Calculated properties

Within HSE06+SOC, holes in Ba2BiS5Sb [Cmc21] is found to have a Seebeck coefficient at 300 K (doping 1e+18 per cm³) of 401 μV/K, a Seebeck coefficient at 300 K (doping 1e+19 per cm³) of 326 μV/K, a Seebeck coefficient at 300 K (doping 1e+20 per cm³) of 132 μV/K and a Seebeck coefficient at 300 K (doping 1e+21 per cm³) of 11 μV/K.
Holes in F6PdSr [R-3] was studied in r²SCAN+SOC (remark: The holes are so heavy that they may hop rather than move in bands, which the calculation assumes), where its Seebeck coefficient at 300 K (doping 1e+18 per cm³) equals 816 μV/K, its Seebeck coefficient at 300 K (doping 1e+19 per cm³) equals 618 μV/K, its Seebeck coefficient at 300 K (doping 1e+20 per cm³) equals 420 μV/K and its Seebeck coefficient at 300 K (doping 1e+21 per cm³) equals 222 μV/K.
Conduction-band electrons in Al2S4Sn [Cccm] was studied in r²SCAN+SOC, where its Seebeck coefficient at 300 K (doping 1e+18 per cm³) equals -502 μV/K, its Seebeck coefficient at 300 K (doping 1e+19 per cm³) equals -305 μV/K, its Seebeck coefficient at 300 K (doping 1e+20 per cm³) equals -125 μV/K and its Seebeck coefficient at 300 K (doping 1e+21 per cm³) equals -57 μV/K.
Holes in Al2S8Zn5 [I-4m2] was studied in HSE06+SOC, where its Seebeck coefficient at 300 K (doping 1e+18 per cm³) equals 641 μV/K, its Seebeck coefficient at 300 K (doping 1e+19 per cm³) equals 445 μV/K, its Seebeck coefficient at 300 K (doping 1e+20 per cm³) equals 261 μV/K and its Seebeck coefficient at 300 K (doping 1e+21 per cm³) equals 113 μV/K.
Holes in BaO7Si2Zn2 [Cmcm] was studied in HSE06+SOC, where its Seebeck coefficient at 300 K (doping 1e+18 per cm³) equals 642 μV/K, its Seebeck coefficient at 300 K (doping 1e+19 per cm³) equals 444 μV/K, its Seebeck coefficient at 300 K (doping 1e+20 per cm³) equals 249 μV/K and its Seebeck coefficient at 300 K (doping 1e+21 per cm³) equals 76 μV/K.
Conduction-band electrons in C12H12F4O8Zn [P-1] was studied in r²SCAN+SOC, where its Seebeck coefficient at 300 K (doping 1e+18 per cm³) equals -663 μV/K, its Seebeck coefficient at 300 K (doping 1e+19 per cm³) equals -465 μV/K, its Seebeck coefficient at 300 K (doping 1e+20 per cm³) equals -268 μV/K and its Seebeck coefficient at 300 K (doping 1e+21 per cm³) equals -75 μV/K.
Within r²SCAN+SOC, conduction-band electrons in CaO5Ti2 [Pmmn] is found to have a Seebeck coefficient at 300 K (doping 1e+18 per cm³) of -593 μV/K, a Seebeck coefficient at 300 K (doping 1e+19 per cm³) of -395 μV/K, a Seebeck coefficient at 300 K (doping 1e+20 per cm³) of -206 μV/K and a Seebeck coefficient at 300 K (doping 1e+21 per cm³) of -54 μV/K.
Within HSE06+SOC, conduction-band electrons in As4GeSe7 [P-3m1] is found to have a Seebeck coefficient at 300 K (doping 1e+18 per cm³) of -322 μV/K, a Seebeck coefficient at 300 K (doping 1e+19 per cm³) of -134 μV/K, a Seebeck coefficient at 300 K (doping 1e+20 per cm³) of -56 μV/K and a Seebeck coefficient at 300 K (doping 1e+21 per cm³) of -68 μV/K.
Within HSE06+SOC, conduction-band electrons in wurtzite zinc sulphide is found to have a Seebeck coefficient at 300 K (doping 1e+20 per cm³) of -31 μV/K.
Electrons in TiS3 [Cmcm] was studied in r²SCAN+SOC (remark: The undoped crystal's own electrons and holes change the coefficient by 10 μV/K or more up to 10¹⁹ per cm³ at 600 K and up to 10²⁰ at 900 K, and the second set's often at heavier doping and lower temperature too. Those values, of which some even have their sign reversed, hang on the gap, and on giving electrons and holes the same relaxation time. r2SCAN usually makes a gap too narrow. HSE06 gives these bands a gap of 1.00 eV), where its Seebeck coefficient at 300 K (doping 1e+18 per cm³) equals -512 μV/K, its Seebeck coefficient at 300 K (doping 1e+19 per cm³) equals -316 μV/K, its Seebeck coefficient at 300 K (doping 1e+20 per cm³) equals -140 μV/K and its Seebeck coefficient at 300 K (doping 1e+21 per cm³) equals -42 μV/K.
Conduction-band electrons in Ag2BaSSiTe3 [Cm] was studied in r²SCAN+SOC (remark: The undoped crystal's own electrons and holes change the coefficient by 10 μV/K or more up to 10¹⁸ per cm³ at 900 K, and the second set's often at heavier doping and lower temperature too. Those values hang on the gap, and on giving electrons and holes the same relaxation time. r2SCAN usually makes a gap too narrow. HSE06 gives these bands a gap of 1.28 eV), where its Seebeck coefficient at 300 K (doping 1e+18 per cm³) equals -407 μV/K, its Seebeck coefficient at 300 K (doping 1e+19 per cm³) equals -218 μV/K, its Seebeck coefficient at 300 K (doping 1e+20 per cm³) equals -83 μV/K and its Seebeck coefficient at 300 K (doping 1e+21 per cm³) equals -28 μV/K.
Holes in Bi2Mg6NP [Fm-3m] was studied in HSE06+SOC, where its Seebeck coefficient at 300 K (doping 1e+18 per cm³) equals 374 μV/K, its Seebeck coefficient at 300 K (doping 1e+19 per cm³) equals 189 μV/K, its Seebeck coefficient at 300 K (doping 1e+20 per cm³) equals 62 μV/K and its Seebeck coefficient at 300 K (doping 1e+21 per cm³) equals 38 μV/K.
Holes in rhombohedral BaTiO3 [R3m] was studied in r²SCAN+SOC, where its Seebeck coefficient at 300 K (doping 1e+18 per cm³) equals 747 μV/K, its Seebeck coefficient at 300 K (doping 1e+19 per cm³) equals 549 μV/K, its Seebeck coefficient at 300 K (doping 1e+20 per cm³) equals 353 μV/K and its Seebeck coefficient at 300 K (doping 1e+21 per cm³) equals 165 μV/K.
Conduction-band electrons in CdSSeZn [P3m1] was studied in HSE06+SOC, where its Seebeck coefficient at 300 K (doping 1e+18 per cm³) equals -255 μV/K, its Seebeck coefficient at 300 K (doping 1e+19 per cm³) equals -95 μV/K and its Seebeck coefficient at 300 K (doping 1e+20 per cm³) equals -25 μV/K.
Electrons in RuAsTe [P21/c] was studied in HSE06+SOC, where its Seebeck coefficient at 300 K (doping 1e+18 per cm³) equals -537 μV/K, its Seebeck coefficient at 300 K (doping 1e+19 per cm³) equals -344 μV/K, its Seebeck coefficient at 300 K (doping 1e+20 per cm³) equals -187 μV/K and its Seebeck coefficient at 300 K (doping 1e+21 per cm³) equals -82 μV/K.
Within r²SCAN+SOC, holes in ScGeSe3 [Cmc21] (remark: The undoped crystal's own electrons and holes change the coefficient by 10 μV/K or more up to 10²¹ per cm³ at 300 K, up to 10²¹ at 600 K and up to 10²¹ at 900 K, and the second set's often at heavier doping and lower temperature too. Those values, of which some even have their sign reversed, hang on the overlap, and on giving electrons and holes the same relaxation time. r2SCAN can close a real gap. HSE06 gives these bands no gap) is found to have a Seebeck coefficient at 300 K (doping 1e+18 per cm³) of 0 μV/K, a Seebeck coefficient at 300 K (doping 1e+19 per cm³) of 0 μV/K, a Seebeck coefficient at 300 K (doping 1e+20 per cm³) of 0 μV/K and a Seebeck coefficient at 300 K (doping 1e+21 per cm³) of 0 μV/K.
Within r²SCAN+SOC, conduction-band electrons in Ag3S4Sb [I-42m] (remark: The undoped crystal's own electrons and holes change the coefficient by 10 μV/K or more up to 10¹⁸ per cm³ at 600 K and up to 10¹⁹ at 900 K, and the second set's often at heavier doping and lower temperature too. Those values hang on the gap, and on giving electrons and holes the same relaxation time. r2SCAN usually makes a gap too narrow. HSE06 gives these bands a gap of 1.16 eV) is found to have a Seebeck coefficient at 300 K (doping 1e+18 per cm³) of -230 μV/K, a Seebeck coefficient at 300 K (doping 1e+19 per cm³) of -85 μV/K and a Seebeck coefficient at 300 K (doping 1e+20 per cm³) of -29 μV/K.
Electrons in CaCN2 [R-3m] was studied in r²SCAN+SOC, where its Seebeck coefficient at 300 K (doping 1e+18 per cm³) equals -433 μV/K, its Seebeck coefficient at 300 K (doping 1e+19 per cm³) equals -240 μV/K, its Seebeck coefficient at 300 K (doping 1e+20 per cm³) equals -83 μV/K and its Seebeck coefficient at 300 K (doping 1e+21 per cm³) equals -43 μV/K.
Electrons in Ba2ZnSbN [P21/m] was studied in HSE06+SOC, where its Seebeck coefficient at 300 K (doping 1e+18 per cm³) equals -579 μV/K, its Seebeck coefficient at 300 K (doping 1e+19 per cm³) equals -381 μV/K, its Seebeck coefficient at 300 K (doping 1e+20 per cm³) equals -187 μV/K and its Seebeck coefficient at 300 K (doping 1e+21 per cm³) equals -47 μV/K.
Within HSE06+SOC, electrons in Li4(OH)3Br [P21/m] is found to have a Seebeck coefficient at 300 K (doping 1e+18 per cm³) of -416 μV/K, a Seebeck coefficient at 300 K (doping 1e+19 per cm³) of -224 μV/K and a Seebeck coefficient at 300 K (doping 1e+20 per cm³) of -75 μV/K.
Electrons in Ag2HgSiS4 [Pmn21] was studied in r²SCAN+SOC, where its Seebeck coefficient at 300 K (doping 1e+18 per cm³) equals -295 μV/K, its Seebeck coefficient at 300 K (doping 1e+19 per cm³) equals -123 μV/K and its Seebeck coefficient at 300 K (doping 1e+20 per cm³) equals -35 μV/K.
Conduction-band electrons in OSe3Te [P1] was studied in r²SCAN+SOC, where its Seebeck coefficient at 300 K (doping 1e+18 per cm³) equals -644 μV/K, its Seebeck coefficient at 300 K (doping 1e+19 per cm³) equals -446 μV/K, its Seebeck coefficient at 300 K (doping 1e+20 per cm³) equals -253 μV/K and its Seebeck coefficient at 300 K (doping 1e+21 per cm³) equals -86 μV/K.
Within HSE06+SOC, conduction-band electrons in Mg2N3Ta [C2/c] is found to have a Seebeck coefficient at 300 K (doping 1e+18 per cm³) of -501 μV/K, a Seebeck coefficient at 300 K (doping 1e+19 per cm³) of -305 μV/K, a Seebeck coefficient at 300 K (doping 1e+20 per cm³) of -129 μV/K and a Seebeck coefficient at 300 K (doping 1e+21 per cm³) of -35 μV/K.
Holes in Mo3O8Zn2 [P63mc] was studied in r²SCAN+U+SOC (remark: The holes are so heavy that they may hop rather than move in bands, which the calculation assumes), where its Seebeck coefficient at 300 K (doping 1e+18 per cm³) equals 780 μV/K, its Seebeck coefficient at 300 K (doping 1e+19 per cm³) equals 582 μV/K, its Seebeck coefficient at 300 K (doping 1e+20 per cm³) equals 383 μV/K and its Seebeck coefficient at 300 K (doping 1e+21 per cm³) equals 184 μV/K.
Holes in C6H8BKN4 [Cmc21] was studied in HSE06+SOC (remark: The holes are so heavy that they may hop rather than move in bands, which the calculation assumes), where its Seebeck coefficient at 300 K (doping 1e+18 per cm³) equals 772 μV/K, its Seebeck coefficient at 300 K (doping 1e+19 per cm³) equals 574 μV/K, its Seebeck coefficient at 300 K (doping 1e+20 per cm³) equals 377 μV/K and its Seebeck coefficient at 300 K (doping 1e+21 per cm³) equals 186 μV/K.
Conduction-band electrons in AgAsO4Zn [I-4] was studied in r²SCAN+SOC, where its Seebeck coefficient at 300 K (doping 1e+18 per cm³) equals -361 μV/K, its Seebeck coefficient at 300 K (doping 1e+19 per cm³) equals -175 μV/K and its Seebeck coefficient at 300 K (doping 1e+20 per cm³) equals -51 μV/K.
Electrons in SrAu2SnS4 [I222] was studied in HSE06+SOC, where its Seebeck coefficient at 300 K (doping 1e+18 per cm³) equals -378 μV/K, its Seebeck coefficient at 300 K (doping 1e+19 per cm³) equals -189 μV/K and its Seebeck coefficient at 300 K (doping 1e+20 per cm³) equals -57 μV/K.
Within r²SCAN+SOC, holes in Ag2InAlO4 [P-3m1] (remark: The undoped crystal's own electrons and holes change the coefficient by 10 μV/K or more up to 10¹⁸ per cm³ at 900 K, and the second set's often at heavier doping and lower temperature too. Those values hang on the gap, and on giving electrons and holes the same relaxation time. r2SCAN usually makes a gap too narrow. HSE06 gives these bands a gap of 2.03 eV) is found to have a Seebeck coefficient at 300 K (doping 1e+18 per cm³) of 782 μV/K, a Seebeck coefficient at 300 K (doping 1e+19 per cm³) of 583 μV/K, a Seebeck coefficient at 300 K (doping 1e+20 per cm³) of 385 μV/K and a Seebeck coefficient at 300 K (doping 1e+21 per cm³) of 187 μV/K.
Holes in potassium tetraselenoantimonate [R3c] was studied in r²SCAN+SOC, where its Seebeck coefficient at 300 K (doping 1e+18 per cm³) equals 573 μV/K, its Seebeck coefficient at 300 K (doping 1e+19 per cm³) equals 377 μV/K, its Seebeck coefficient at 300 K (doping 1e+20 per cm³) equals 199 μV/K and its Seebeck coefficient at 300 K (doping 1e+21 per cm³) equals 72 μV/K.
Within HSE06+SOC, holes in rubidium perrhenate [I41/a] (remark: The holes are so heavy that they may hop rather than move in bands, which the calculation assumes) is found to have a Seebeck coefficient at 300 K (doping 1e+18 per cm³) of 799 μV/K, a Seebeck coefficient at 300 K (doping 1e+19 per cm³) of 600 μV/K, a Seebeck coefficient at 300 K (doping 1e+20 per cm³) of 403 μV/K and a Seebeck coefficient at 300 K (doping 1e+21 per cm³) of 215 μV/K.
Within r²SCAN+SOC, conduction-band electrons in Au2F8Zn [P21/c] is found to have a Seebeck coefficient at 300 K (doping 1e+18 per cm³) of -668 μV/K, a Seebeck coefficient at 300 K (doping 1e+19 per cm³) of -471 μV/K, a Seebeck coefficient at 300 K (doping 1e+20 per cm³) of -278 μV/K and a Seebeck coefficient at 300 K (doping 1e+21 per cm³) of -106 μV/K.
Holes in cubic magnesium stannide was studied in HSE06+SOC, where its Seebeck coefficient at 300 K (doping 1e+18 per cm³) equals -28 μV/K, its Seebeck coefficient at 300 K (doping 1e+19 per cm³) equals 110 μV/K, its Seebeck coefficient at 300 K (doping 1e+20 per cm³) equals 85 μV/K and its Seebeck coefficient at 300 K (doping 1e+21 per cm³) equals 29 μV/K.